Q: What does PBEsol give for a neutral missing titanium atom (site 1 of 3) in monoclinic ordered Zr0.25Ti0.75PtSi (space group Pm) (24-atom supercell, referenced to the pure elements)?
A: The E_form is 3.21 eV.

Task: estimate the HSE06 result for cubic YZrZn2 (space group Fm-3m) (remark: doubtful: it includes the strain energy of another functional's geometry).
Answer: formation energy per atom -0.26 eV/atom

Q: What does LDA give for iron-site sodium (8-fold site) in triclinic Fe3Al2Si3 (space group P-1) (substituted fraction x = 1/18) (remark: doubtful: the smearing may have much effect on the result)?
A: The net μ_spin per cell is 0.954 Bohr magnetons.

Task: estimate the PBEsol result for a (001) slab of monoclinic CsLiPbSe2 (space group C2/m) (film thickness 9.8 Å).
Answer: IP 3.81 eV

Q: What does rev-vdW-DF2 give for monoclinic Zn4Sb3PI4 (space group Cm)?
A: The density is 4.968 g cm⁻³, the mean nearest-neighbour distance is 2.576 Å, the cell length a is 9.032 Å, the b-axis lattice constant is 8.212 Å, the c is 10.74 Å and the β angle of the conventional unit cell is 102.1 deg.

Task: estimate the HSE06 result for a (110) slab of cubic NbW3 (space group Fm-3m) (film thickness 4.5 Å) (remark: doubtful: it includes the strain energy of another functional's geometry).
Answer: surface energy σ 3.33 J m⁻²

Task: estimate the r2SCAN+D3(BJ) result for Hf2NbTe6 (space group C2/m).
Answer: mean interlayer distance 6.989 Å

Q: What does r2SCAN+rVV10 give for tin-site antimony in trigonal ZrSnS2Se2 (space group P-3m1) (substituted fraction x = 1/4) (remark: doubtful: it includes the strain energy of another functional's geometry)?
A: The substitution energy is 1.15 eV.

Q: What does HSE06 give for Pt substituting for Ir in Ir2Ni8Zn (space group C2/m) (1 in 6)?
A: The electronic density of states near the Fermi level (within about 0.4 eV) is 0.743 states/eV per atom.

Task: estimate the HSE06 result for platinum-site cobalt in L12 Pt3Sn (space group Pm-3m) (substituted fraction x = 1/24) (remark: doubtful).
Answer: net μ_spin per cell 2.752 Bohr magnetons

Task: estimate the PBEsol result for a (11-20) slab of trigonal Co2Ag3Cu (space group P3m1) (film thickness 4.0 Å).
Answer: calculated E_gap 0.00 eV

Q: What does r2SCAN0 give for a neutral missing selenium atom (site 2 of 3) in monoclinic ordered W0.75Mo0.25Se0.75Te1.25 (space group Cm) (24 atoms per supercell)?
A: The calculated maximum gap around the Fermi energy is 1.298 eV and the calculated energy gap between occupied and unoccupied states is 1.298 eV.

Task: estimate the PBEsol result for orthorhombic NbMo3Ir6Co6 (space group Imm2).
Answer: electronic density of states near the Fermi level (within about 0.4 eV) 0.795 states/eV per atom, spin polarization around the Fermi energy 3.17 %, maximum site-projected spin moment 0.538 Bohr magnetons and E_mix (ref. Mo2Ir3Co3 and Nb2Ir3Co3, both P-6m2) -0.767 meV/atom

Task: estimate the HSE06 result for a film, in (110) orientation, of Hf3RuZn2 (approx. thickness 9 Å, Os instead of the outermost Ru).
Answer: calculated E_gap 0.00 eV

Task: estimate the r2SCAN+rVV10 result for a neutral I vacancy (5-fold site) in Li2MgI4 (space group Cmmm) (42-atom cell, from the pure elements) (remark: doubtful: it includes the strain energy of another functional's geometry).
Answer: E_form 3.99 eV

Q: What does PBEsol give for a neutral F vacancy in Na2TiF6 (space group P-31m) (27-atom cell, from the pure elements)?
A: The E_form is 5.27 eV.

Q: What does MACE-MPA-0 (machine-learned potential) give for a (110) slab of orthorhombic SrCO3 (strontium carbonate) (space group Ama2) (film thickness 5.4 Å)?
A: The surface energy σ is 0.53 J m⁻².

Q: What does r2SCAN give for PtNi2Cu5 (space group I4/mmm)?
A: The formation energy per atom is -0.03 eV/atom.

Task: estimate the r2SCAN result for a neutral missing zinc atom (site 3 of 4) in trigonal ordered Mg0.5Zn0.5S0.875Se0.125 (space group P3m1) (48 atoms per supercell).
Answer: net μ_spin per cell 1.995 Bohr magnetons and maximum site-projected spin moment 0.333 Bohr magnetons

Q: What does r2SCAN+rVV10 give for monoclinic Zr2VTe6 (space group C2/m)?
A: The electronic density of states near the Fermi level (within about 0.2 eV) is 0.411 states/eV per atom, the spin polarization around the Fermi energy is 51.30 % and the maximum site-projected spin moment is 1.933 Bohr magnetons.

Q: What does BEEF-vdW give for Sn substituting for In in BaCu2In (space group R-3m) (1 in 8)?
A: The electronic density of states near the Fermi level (within about 0.4 eV) is 0.529 states/eV per atom.

Q: What does HSE06 give for indium-site lead in tetragonal Ca2Cu3InGa4 (space group P-4m2) (substituted fraction x = 1/4)?
A: The electronic density of states near the Fermi level (within about 0.4 eV) is 0.315 states/eV per atom.

Task: estimate the SCAN result for a (11-20) slab of trigonal Ca2H3Br (space group P-3m1) (film thickness 11.6 Å).
Answer: IP 3.63 eV

Task: estimate the r2SCAN result for gallium-site lead in cubic Ca3GaO (space group Pm-3m) (substituted fraction x = 1/7).
Answer: electronic density of states near the Fermi level (within about 0.4 eV) 0.498 states/eV per atom

Q: What does r2SCAN+D3(BJ)-ATM give for the neutral calcium self-interstitial in orthorhombic ordered Sr0.5Ca0.5Ga2O4 (space group Imm2) (28-atom supercell, referenced to the pure elements)?
A: The E_form is -0.93 eV.

Task: estimate the HISS result for a (100) slab of tetragonal FePt2Ni (space group I-4m2) (film thickness 5.6 Å) (remark: doubtful).
Answer: workfunction 4.71 eV

Task: estimate the HSE12+SOC result for tetragonal ScNb2Si2 (space group P4/mbm).
Answer: electronic density of states near the Fermi level (within about 0.4 eV) 0.281 states/eV per atom

Q: What does r2SCAN+D4 give for Ga4Al4N7P (space group Cm)?
A: The calculated maximum gap around the Fermi energy is 0.316 eV and the calculated energy gap between occupied and unoccupied states is 0.316 eV.

Task: estimate the r2SCAN result for copper-site zinc (next to 4 Al, 4 Cu and 3 Ir) in triclinic Ir3Cu4Al3 (space group P-1) (substituted fraction x = 1/12).
Answer: electronic density of states near the Fermi level (within about 0.4 eV) 0.439 states/eV per atom

Q: What does r2SCAN give for a (110) slab of tetragonal Y5RuIr4 (space group P4/mmm) (film thickness 9.6 Å)?
A: The mean nearest-neighbour distance is 2.859 Å, the film thickness (nucleus to nucleus) is 7.422 Å and the minimum distance between any two atoms is 2.803 Å.

Q: What does BEEF-vdW give for a neutral missing niobium atom (site 4 of 4) in trigonal Nb2MoAlC2 (space group P3m1) (48 atoms per supercell) (remark: doubtful: the cells may differ in a second way, such as a distortion that only some of them made, so their differences needn't come from the stated change)?
A: The electronic density of states near the Fermi level (within about 0.4 eV) is 0.480 states/eV per atom.

Task: estimate the r2SCAN+rVV10 result for the (100) surface of CaRhGa3 (space group I4mm) (6.3 Å film).
Answer: electronic density of states near the Fermi level (within about 0.2 eV) 0.614 states/eV per atom